Computed values

m-hafnium oxide, N_O–Ti_Hf pair, O site (4 × Hf, 2.14–2.25 Å), q = -1
functional: DFT-r2SCAN
O Bader charge (one atom, 2.2 Å from the defect center): -1.25 e
O Bader charge averaged over 2 atoms located 2.3 Å from the center of the defect: -1.33 e
O Bader charge (one atom, 2.6 Å from the defect center): -1.26 e
Hf Bader charge (one atom, 2.6 Å from the defect center): 2.60 e
O Bader charge (one atom, 2.7 Å from the defect center): -1.33 e
Hf Bader charge (one atom, 2.7 Å from the defect center): 2.61 e